Computed values

Calculations on a (210)-oriented surface of copper (Cu) (Fm-3m) (surface relaxed with 1×1 periodicity, 16.0 Å slab terminated at a 0.80 Å interplanar gap, Cu lying 2.27 Å inward of the highest surface atom) with DFT-r2SCAN yield an outward displacement from the bulk site of -0.01 Å, a lateral displacement from the bulk site of 0.02 Å, a Bader charge of 0.02 e and a shortest Cu-Cu distance of 2.409 Å.

With DFT-PBEsol, we obtain for the step along [010] on the Al-terminated (100) surface of nickel monoaluminide (NiAl) (Pm-3m) (vicinal (501), terrace width = 14.3 Å, step height = 1 layer, unreconstructed, minimum-energy edge termination (PBEsol, midpoint μ), CN_min = 8 (Al), Al deficit vs bulk + terraces = 0.5 atoms/period, site: Ni with CN = 10, r$_{cut}$ = 2.98 Å) an outward displacement from the bulk site (normal to the vicinal surface) of -0.10 Å, a mean change in its bond lengths from the bulk of -2.5 % and a centre of its occupied d states (relative to the Fermi level) of -2.15 eV.

With DFT-PBEsol, we obtain for the close-packed ledge of type A, with a fourfold microfacet, on (111)-oriented surfaces of aluminum (Al) (Fm-3m) (Al atom coordinated by 7 atoms within 3.41 Å, non-reconstructed (223) vicinal with single-height steps separating terraces of width 11.5 Å) an outward displacement from the bulk site (normal to the vicinal surface) of -0.06 Å and a mean change in its bond lengths from the bulk of -1.0 %.

With DFT-PBEsol, we obtain for the step along [010] on the Al-terminated (100) surface of ruthenium aluminide (RuAl) (Pm-3m) (for the 12-coordinate Al atom (3.09 Å bond cutoff), (301) vicinal model, 8.9 Å terrace width, non-reconstructed one-layer step, energetically preferred edge termination in PBEsol halfway between the chemical potential limits, 6-coordinate Al as its lowest-coordinated atom, aluminum surplus of 0.5 atoms per edge repeat referenced to crystal and terraces) an outward displacement from the bulk site (normal to the vicinal surface) of -0.06 Å and a mean change in its bond lengths from the bulk of -1.0 %.